At the PET-OMAD-S (machine-learned potential) level, a P-on-N substitution (PN) (site 1 of 4) in ScAlN₂ [C2/m] (1 out of 16) shows a substitution energy of 4.20 eV.
According to vdW-DF2, In substituting for Au in SrMgAu2Ge2 [C2/m] (1 in 8) (remark: doubtful: it includes the strain energy of another functional's geometry) has a substitution energy of 0.68 eV.
At the PBEsol level, a Pt-on-Pd substitution (PtPd) (site 2 of 3) in Zr₃Pd₄ [R3̄] (1 out of 16) shows a substitution energy of -0.56 eV.
At the PBEsol level, a Ni-on-Si substitution (NiSi) in chalcopyrite cadmium silicon arsenide (1 out of 10) shows a substitution energy of 1.41 eV.
According to r2SCAN, a Br-on-S substitution (BrS) in Zn₅SSe₃Te [R3m] (1 out of 4) has a substitution energy of 1.72 eV.
At the r2SCAN level, a Pb-on-In substitution (PbIn) in In₂GaP₂Sb [I4̄m2] (1 out of 10) shows a substitution energy of 1.46 eV.
At the PBEsol level, a Ga-on-Cd substitution (GaCd) in CdHg₃STe₃ [Pmm2] (1 out of 4) shows a substitution energy of 0.46 eV.
At the PBEsol level, a C-on-O substitution (CO) in cubic antiperovskite Ca₃SnO (1 out of 8) shows a substitution energy of 7.46 eV.
At the HSE06 level, an In-on-Pd substitution (InPd) in antiperovskite Co₃PdN (1 out of 8) shows a substitution energy of 0.83 eV.
According to LDA, a S-on-N substitution (SN) (4-fold site) in Li₃H₃N₂ [Pm] (1 out of 8) (remark: doubtful: it includes the strain energy of another functional's geometry) has a substitution energy of -0.57 eV.
At the r2SCAN+SOC level, a B-on-C substitution (BC) in Hf₂Ru₆C [Fm3̄m] (1 out of 4) shows a substitution energy of -0.34 eV.
At the MACE-MPA-0 (machine-learned potential) level, a Cs-on-K substitution (CsK) in orthorhombic perovskite potassium niobium oxide (1 out of 6) shows a substitution energy of 1.16 eV.
According to PET-MAD-S 1.6 (machine-learned potential), a Pb-on-Si substitution (PbSi) in Ba₂Pt₅Si [I4mm] (1 out of 4) has a substitution energy of 2.13 eV.
At the HSE06 level, Pd substituting for Ag (site 1 of 2) in Ba2Ag [P31m] (1 in 9) shows a substitution energy of -0.98 eV.
At the HSE06 level, a Cu-on-Nb substitution (CuNb) in A15 Nb₃Si (1 out of 24) shows a substitution energy of 0.52 eV.
According to HSE06, a Hg-on-Zn substitution (HgZn) in BaZnP₂O₇ (barium zinc pyrophosphate) [P1̄] (1 out of 4) has a substitution energy of 2.97 eV.
At the SevenNet-l3i5 (machine-learned potential) level, Ni substituting for Ta (6-fold site) in Ta3B2 [P4/mbm] (1 in 18) shows a substitution energy of 2.30 eV.
At the r2SCAN level, a Cd-on-Ti substitution (CdTi) in cubic Laves phase TiCr₂ (1 out of 8) shows a substitution energy of 2.12 eV.
According to SOGGA, a Ge-on-N substitution (GeN) (4-fold site) in LaTaN₂O [Fmm2] (1 out of 12) (remark: doubtful: it includes the strain energy of another functional's geometry) has a substitution energy of 5.64 eV.
According to HSE06, an Au-on-Pb substitution (AuPb) (site 1 of 2) in MgPb₄S₅ [C2/m] (1 out of 12) (remark: doubtful) has a substitution energy of 2.14 eV.
According to HSE06, a Si-on-Sn substitution (SiSn) in Ti₂Sn [P6₃/mmc] (1 out of 12) has a substitution energy of -0.66 eV.
At the r2SCAN+SOC level, an Ag-on-Ti substitution (AgTi) (3-fold site) in ε-titanium monoxide (1 out of 18) (remark: doubtful: it includes the strain energy of another functional's geometry) shows a substitution energy of 5.09 eV.
At the PBEsol level, a Ba-on-Sr substitution (BaSr) (14-fold site) in Sr₅Al₆ [P6̄m2] (1 out of 20) shows a substitution energy of 0.04 eV.
According to r2SCAN+D3(BJ), a Ga-on-Ge substitution (GaGe) in CuTiGe [I4/mmm] (1 out of 18) has a substitution energy of 0.53 eV.